ZnIn2ZrN4 (space group I-4) was studied in DFT (r2SCAN), where its mean atomic volume equals 15 Å³/atom.

AuGaO2 (space group R-3m) (at 10 GPa) was studied in r2SCAN-L, where its mean atomic volume equals 12 Å³/atom.

Within optB88-vdW, Zr5Te (space group Cmmm) (at 8 GPa) is found to have a mean atomic volume of 21 Å³/atom.

AlIrRuHf (space group F-43m) (+1% uniaxial strain along [111]) was studied in DFT (r2SCAN), where its mean atomic volume equals 15 Å³/atom.

AgCo2Zr2 (space group Immm) (+0.75% biaxial strain in the (001) plane) was studied in DFT (r2SCAN), where its mean atomic volume equals 17 Å³/atom.

CoTiSi (space group P4/nmm) was studied in DFT (r2SCAN), where its mean atomic volume equals 13 Å³/atom.

Ag2BaO2 (space group I41/amd) was studied in Hartree-Fock, where its mean atomic volume equals 21 Å³/atom.

CuLaGe3 (space group I4mm) was studied in BEEF-vdW, where its mean atomic volume equals 20 Å³/atom.